First-principles data

SrRuO<sub>3</sub>(100) (Pnma) with a LaScO<sub>3</sub>(100) (Pnma) overlayer was studied in r2SCAN+rVV10 (remark: an idealized interface; this method failed its lab check), where its inverse interface capacitance 1/C<sub>i</sub> (ions relaxed) equals 0.8 m²/F and its ΔEOT in the static (relaxed-ion) limit equals 0.3 angstrom.